Simulation summary

crystal; space group; case; theory; remark; low-frequency dielectric constant; experimental value
ordered Sn₀.₇₅Si₀.₂₅C; P4̄3m, No. 215; (001)-plane biaxial strain: +2.4%, cell clamped out of plane; DFT-PBE; -; 14.4; -
Ba₂SnTiO₆; R3̄m, No. 166; constrained to the Pb₂SnTiO₆ lattice; DFT-PBE; -; 32.6; -
gallium(III) phosphide; R3̄m, No. 166; -1% isotropic strain within the (112̄0) plane; DFT (r2SCAN); -; 12.0; unstrained GaP (cubic, F-43m): static permittivity = 11.1
HfSiC₂; P3m1, No. 156; -; DFT (r2SCAN); doubtful; 16.4; -